formula, case, method, remark, C_Q(⁷¹Ga) [MHz]
low-density a-InGaZnO4 (ρ = 5.53 g/cm³), "Ga atom (bonded to 4 O at 1.80 to 1.86 Å), pristine structure from quench run 1", HSE06 on r²SCAN geometries, such values missed their lab check; a learned potential made the glass, -17.6